DFT results

| Crystal | Symmetry | System | Method | Remark | Result |
|---|---|---|---|---|---|
| bare monoclinic-phase HfO2 (001) substrate | - | surface Hf atom (bonded to 5 O, and to N of the adsorbate; 0.8 Å below the adsorbate-free surface's top heavy atom) beside intact adsorbed aniline, areal coverage of 0.95 per square nanometer | HSE06 ΔSCF on r²SCAN+rVV10 geometries | its lab check passed, but had no case like this; the surface is metastable, as it has a lower form; its calibration, in a metal, may not carry over; less sure for a transition metal in a compound | BE(Hf 4f7/2) relative to E_vac of the surface prior to adsorption (single-line experimental calibration) 22.07 eV |
| alpha-quartz silicon(IV) oxide | #154 | gallium–boron complex (Ga(Si)–B(Si)), charge -1, spin 1/2, about C1 symmetry, nucleus: O with 1 B at 1.44 Å and 1 Si at 1.60 Å, 2.3 Å from the atom with the most spin | DD-PBE0 on HSE06 geometries | - | isotropic part of the ¹⁷O hyperfine tensor -18.9 MHz; uniaxial hyperfine constant b of the oxygen-17 nucleus (A∥ = a + 2b) -8.70 MHz; CQ(¹⁷O) -6.17 MHz; net spin within the atom's Voronoi cell 0.044 electrons |
| amorphous InGaZnO4 | - | mean spectrum of 64 random O atoms, defect-free, 1 eV broadening, energy axis calibrated against the measured ZnO peak | r²SCAN with half a core hole | such values missed their lab check; a learned potential made the glass | O K-edge onset energy (σ = 0.25 Mb) 531.97 eV; spectral centroid Ec of the oxygen K-edge absorption in the range 528 to 548 eV 538.87 eV; energy of the absorption maximum in the single-peaked O K-edge spectrum 537.6 eV |
| zirconium–gold neutral-atom pair in isolation | - | lowest state identified, atoms colliding head-on, vs. initial relative kinetic energy | scalar-relativistic LDA | not checked against measurements | minimum internuclear distance at a collision energy of 1000 eV 0.725 Å; minimum internuclear distance at a collision energy of 3000 eV 0.529 Å |
| gas-phase dissociative electron attachment e⁻ + BCl(OMe) → B(OMe) + Cl⁻ | - | - | PBE0-D3(BJ)//ωB97X-D3(BJ) | not checked against measurements | Eth (thermochemical, 0 K) -0.11 eV |
| W in place of one Mo atom 0.7 Å below the stepped Mo(321) surface | - | - | BEEF-vdW on rescaled rev-vdW-DF2 geometries | the same calculation in rev-vdW-DF2 missed its lab check on pure metals | substitution energy of W for Mo relative to bulk W and bulk Mo 0.19 eV; E_seg (vs. equivalent site 4.0 Å deep, negative when this site is preferred) 0.18 eV |
| transition state of the gas-phase protolysis Ti(N(CH3)2)4 + CH3OH → Ti(N(CH3)2)3(CH3O) + HN(CH3)2 | - | reaction path with 2S+1 = 1 | ωB97X-D3(BJ) | - | interatomic distance R(H-N) of the incipient bond 1.42 Å; Mayer bond order of the forming H-N bond 0.27 |
| MnP-type nickel monosilicide | - | boron hopping between interstitial positions, path: the lowest for long-range travel along one line | r²SCAN | not checked against measurements | migration barrier 0.94 eV |
| 4H-SiC | P63mc | interstitial Mn | DD-RSH-CAM | a lower state may be missing; less sure for a partly filled d or f shell; a charge may not be stable; this method missed its lab check | charge-state transition level (−/0) referenced to the VBM 3.27 eV; charge-state transition level (−/0) under the CBM 0.07 eV |
| Si(110) covered by a monolayer of hydrogen (one atom bound to each uppermost Si) | - | reaction Si-H* + B2H6 → Si-B2H5* + H2, cell footprint 1.25 nm² | optB88-vdW//r²SCAN+rVV10 | not checked against measurements; the gaseous product is hardly bound there | adsorbed-product state energy with respect to the isolated reactants 1.07 eV |
| Ni2TaAl | Fm-3m | - | LAK | not checked against measurements; the lattice has imaginary phonons at 295 K in one or more functionals | SF, summed over both spins 25.2 Å⁻²; vF (Fermi-surface average) 4.32 ×10⁵ m/s; Fermi-level DOS per atom 0.496 states/(eV atom) |
| a shorted capacitor of tetragonal (P4mm) PbTiO3 (001) between V(001) electrodes | - | 16 cation planes thick, ending in TiO2 below and PbO above, bcc V strained to fit the film, abrupt single-domain model, polarized toward the top interface, planes counted from the interface that the polarization points away from | r²SCAN+rVV10 | not checked against measurements; the electrode is strained by up to 7.9% | out-of-plane polar displacement of cations relative to anions in cation layer 1 0.44 Å; out-of-plane polar displacement of cations relative to anions in cation layer 2 0.54 Å; out-of-plane polar displacement of cations relative to anions in cation layer 3 0.37 Å; out-of-plane polar displacement of cations relative to anions in cation layer 4 0.53 Å; out-of-plane polar displacement of cations relative to anions in cation layer 5 0.37 Å; out-of-plane polar displacement of cations relative to anions in cation layer 6 0.52 Å |
| B(NH2)3 → B(NH2)2 + NH2 (gas phase) | - | - | ωB97M-V//ωB97X-D3(BJ) | not checked against measurements | bond dissociation energy at 0 K 5.42 eV |
| reaction RuO(Cp)* → RuO* + (Cp)* on Ru(10-11) | - | - | optB88-vdW//rev-vdW-DF2 | this method puts whole depositions too far uphill | ΔE_rxn (species adsorbed separately) -0.28 eV |
| reactant complex for gas-phase oxidative addition of NH3 to MoBr4 to give MoH(NH2)Br4 | - | triplet state | ωB97X-D3(BJ) | - | length of the N–H bond that is cleaved in the reaction 1.02 Å; Mayer bond order of the N–H bond broken in the reaction 0.96; d(Mo–N) for the bond formed by the reaction 2.27 Å; Mayer bond order of the Mo–N bond formed in the reaction 0.43; d(Mo–H) for the bond formed by the reaction 2.79 Å; Mayer bond order of the Mo–H bond formed in the reaction 0.00 |
| Sr-site-substituted SrTiO3 in the perovskite structure (1 Ba per 4 f.u.) | - | (110) film clamped to the lattice of SrRuO3, space group Pm, pseudocubic axes a ≤ b, single domain at 0 K and fixed strain | r²SCAN+rVV10 with PBEsol's Born charges and ε∞ | this method missed its lab check; functionals give different space groups; for one orientation of the dopants; seems to include a switch that may be irreversible; the cell is polar, so this may be a frozen ferroelectric's response; r2SCAN+rVV10 missed a lab check of how strain shifts anatase's soft mode; omits the quantum motion that keeps real SrTiO3 non-polar | change in out-of-plane polarization from 0 to 1 MV/cm, for the softer sign of the field 48.70 μC cm⁻²; electrostatic energy density stored at 1 MV/cm in the dielectrically softer direction along the film normal 3.26 J/cm³ |
| perovskite SrHfO3 with 1 Hf replaced by Ta and 1 O by N in a supercell of 8 formula units | - | zero-stress geometry in P1, lowest-energy atomic arrangement found, axes chosen so that apc ≤ bpc ≤ cpc | PBEsol | the same calculation in r2SCAN+rVV10 missed its lab check; the cell is polar, so this may be a frozen ferroelectric's response | wavenumber of the soft transverse optical phonon polarised along a 125 cm-1; frequency of the b-polarised soft phonon 190 cm-1; soft TO mode frequency for E ∥ c 190 cm-1; fraction of the a-axis ionic permittivity due to the soft mode 0.17; fraction of the b-axis ionic permittivity due to the soft mode 0.11; fraction of the c-axis ionic permittivity due to the soft mode 0.22 |
| SiBrCl(ads) → SiBr(ads) + Cl(ads) on hexagonal MoSi2(10-11) (Si termination) | - | - | harmonic transition-state theory on RPBE//rev-vdW-DF2 | - | log10 of the rate constant of the forward reaction in s⁻¹ at 200 °C 9.4; log10 of the rate constant of the forward reaction in s⁻¹ at 300 °C 9.9; log10 of the rate constant of the forward reaction in s⁻¹ at 400 °C 10.2; log10 of the backward rate constant in site⁻¹ s⁻¹ at 300 °C and unit coverages 6.6 |
| V_O containing one H in a-In2O3 | - | - | HSE06 (relaxed in HSE06) | a learned potential made the glass; not checked against measurements; in r2SCAN it would probably ionise first at some sites | SD over sites of the lowest one-hop barrier from H on a metal to a hydroxyl, charge state +1 0.27 eV |
| the gas-phase dissociation CoOI⁻ → CoI⁻ + O | - | - | ωB97M-V//ωB97X-D3(BJ) | not checked against measurements; unsure, as CCSD(T) disagrees; a ground state's spin is unsure | energy change on dissociation at 0 K 5.34 eV |
| the Σ3 (55-1)/(117)[1-10] asymmetric tilt grain boundary in rock-salt TaC | - | - | r²SCAN + Landauer transport | this method missed its lab check on pure metals' clean boundaries; a lower structure may exist; may not be converged | area-normalized resistance 1.74 fΩ m²; mean electron reflectance with the (55-1) grain as the incident side 66.0 %; mean electron reflectance with the (117) grain as the incident side 62.5 %; G/A (Landauer) 0.3698 ×10¹⁵ S/m² |
| cubic scandium sesquioxide | - | vacancy–chlorine complex (V(O)–Cl(O)), lowest-energy state along the hop path | PBEsol | a rival form or path lies close; not checked against measurements | defect relaxation volume in charge state +3 at EF = E_VBM 13.2 Å³; defect relaxation volume in charge state +3 at EF = E_CBM 16.2 Å³ |
| In-Ga-Zn oxide (amorphous, 1:4:1 metal atomic ratio) | - | In atom (bonded to 5 O at 2.03 to 2.35 Å), undefected host, quenched structure no. 2 | r²SCAN with semicore states | such values missed their lab check, which had only other elements; a learned potential made the glass | C_Q(¹¹⁵In) -320 MHz |
| m-zirconium(IV) oxide | - | osmium replacing zirconium (Os(Zr)), spin magnetic moments of 3 and 2 μB in charge states +1 and 0, respectively | r²SCAN | such barriers missed their lab check, and real ones can be far lower | ΔEb for e⁻ capture (Marcus), initial charge state +1 0.48 eV |
| wurtzite AlN doped with 33.3% Lu on the cation sites | - | (0001) thin film, in-plane biaxial strain +3%, one Al32Lu16N48 quasirandom supercell, homogeneous ferroelectric switching along the path through the planar h-BN-like configuration | LDA | not checked against measurements | polarisation switching barrier 119.1 meV per formula unit; ΔE(reversed − initial), same dopant site occupancy 1.5 meV per formula unit; ferroelectric polarization Ps along c, half of the total reversal 2P_s 87.8 μC cm⁻² |
| Ge (Fd-3m) with P on 0.463% of the Ge sites (2.0×10²⁰ cm⁻³) | - | periodic array of neutral dopants, at the undoped r2SCAN lattice, no spin-orbit coupling, conduction band edge taken at L | r²SCAN | the same calculation in HSE06 missed its lab check; the band edge that is followed isn't the host's outermost in this method | theoretical bandgap shift upon doping, measured between the host-like band edges -0.015 eV |
| a-Si4O5N2 | - | one HF molecule, at one cell's bottleneck, in a ring of 6 Si, 3 N and 3 O atoms, centred 2.16 Å from the nearest atom of the undisturbed glass, closest contact H to N 1.48 Å, at the transition state | r²SCAN+rVV10 | a learned potential made the glass; for the intact gas, which may also react with the glass | guest harm. vib. freq. (highest, glass fixed) 2690 cm-1; 2nd highest harmonic frequency of the guest (host atoms fixed) 1070 cm-1; 3rd highest harmonic eigenfrequency of the guest with the glass immobilised 1020 cm-1; 4th highest harmonic frequency of the guest (host atoms fixed) 410 cm-1; 5th highest harmonic frequency of the guest (host atoms fixed) 230 cm-1 |
| Ti4/Co(0001) | - | energetically best mounded or standing shape | RPBE | - | r_min(Ti-Ti) within the cluster 2.73 Å; shortest adsorbate–Co(surface) distance 2.31 Å; net Bader charge of the cluster 2.29 e; net spin magnetization of the cluster by Hirshfeld partitioning 2.0 μB; adhesion energy from a single-point free-cluster reference at the supported geometry (positive if bound) 9.43 eV |
| aqueous oxidation of the Si-Si bond of Si(SiH3)(SnH3)(OH)-SiH3 (a cluster model of SiGeSn) by HO2⁻ | - | with 3 extra water molecules treated explicitly, 1 mol L⁻¹ etchant, oxidation via a multistep mechanism | ωB97M-V/SMD//B3LYP-D4 | this method missed its lab check; the change with temperature is unreliable; a lower path may exist | maximum Gibbs energy rise from the reactants or any minimum to a later transition state at 80 °C 51.9 kJ mol⁻¹; log10 of the Eyring rate constant per bond (s⁻¹) at 80 °C and 1 M etchant 5.2 |
| gas-phase dissociative electron attachment e⁻ + InMe(vinyl) → InMe + C2H3⁻ | - | - | PBE0-D3(BJ)//ωB97X-D3(BJ) | not checked against measurements | Eth (thermochemical, 0 K) 0.92 eV |
| one cobalt atom on an unsupported 1H-WSe2 monolayer with two neighbouring columns of selenium removed | - | in its adsorbed configuration | r²SCAN+rVV10 | this method missed its lab check | d⊥ from the sheet mid-plane 1.45 Å |
| bare (110)-oriented tungsten surface | - | F atom (bonded to 3 W of the surface; one of 2 alike) of reacted NF3 (split into N (on W) and 3 × F (on W)), areal coverage of 0.88 per square nanometer | r²SCAN+rVV10 | other products may be lower | smallest r(F–W) to a substrate atom 2.12 Å; longest F–W(surf) bond length 2.31 Å; height h above the top non-H atom of the adsorbate-free slab 1.5 Å |